Computed values

DFT-PBE run on spinel Si₃N₄ (remark: doubtful: it includes the strain energy of another functional's geometry) finished: ΔE relative to P63/m = 135.3 meV atom⁻¹